Computed values

Interstitial P in NiSi in Pnma (another low site, P takes a site of Ni and pushes that atom out, P next to 3 Ni and 4 Si, host Ni displaced off the lattice sites, 0.54 Å from the nearest ideal Ni site) was studied in r2SCAN+rVV10 on rescaled r2SCAN geometries (remark: not checked against measurements; the lowest interstitial has a host atom off its site, which may take a high barrier to reach), where its relative energy above the r2SCAN lowest-energy site, where P has 5 Ni and 2 Si nearest neighbors, one Si_Ni antisite and host Ni off its lattice sites, no ZPE equals 0.02 eV.
Within PBEsol on rescaled r2SCAN geometries, the carbon interstitial in titanium boride TiB2 in #191 (a further low-energy position, C adjacent to 4 B and 2 Ti, 1.54 Å off the closest undisplaced Ti site) (remark: not checked against measurements) is found to have an energy above the r2SCAN most stable configuration, 2-fold B-coordinated C with host B shifted from its lattice positions, ZPE not included of -0.20 eV.
The boron interstitial in titanium nitride Ti2N in #136 (alternative low-energy site, B kicks out a host N atom and occupies its site, coordinated by 6 Ti and 1 N, 0.18 Å from the nearest ideal N position, with host N displaced off-lattice) was studied in DFT (r2SCAN) (remark: not checked against measurements), where its ΔE without ZPE vs. the lowest-energy r2SCAN site (B next to 6 Ti and 2 N) equals 0.07 eV.
Within DFT (r2SCAN), the carbon interstitial in tantalum nitride TaN in #189 (another low site, C takes a site of N and pushes that atom out, C next to 5 Ta, host N displaced off the lattice sites, 0.02 Å from the nearest ideal N site, displaced host atom 3.7 Å away) (remark: not checked against measurements; the lowest interstitial has a host atom off its site, which may take a high barrier to reach) is found to have an energy relative to r2SCAN's most stable site (C next to 5 Ta, host N displaced off the lattice sites), without zero-point energy of 0.04 eV.
Interstitial O in Nb4N3 in I4/mmm (another low site, O next to 6 Nb, 2.07 Å from the nearest ideal Nb site) was studied in PBEsol on rescaled r2SCAN geometries (remark: not checked against measurements; the lowest interstitial has a host atom off its site, which may take a high barrier to reach), where its energy relative to r2SCAN's most stable site (O next to 6 Nb, host N displaced off the lattice sites), without zero-point energy equals 0.22 eV.
Within PBEsol on rescaled r2SCAN geometries, the phosphorus interstitial in iridium silicide IrSi in #62 (alternative low-energy site, P kicks out a host Si atom and occupies its site, coordinated by 6 Ir and 2 Si, 0.06 Å from the nearest ideal Si position, with host Si displaced off-lattice) (remark: not checked against measurements; the lowest interstitial has a host atom off its site, which may take a high barrier to reach) is found to have an energy relative to the most stable r2SCAN site (P with 6 Ir and 2 Si neighbors, host Si displaced off the lattice sites) excluding zero-point energy of 0.13 eV.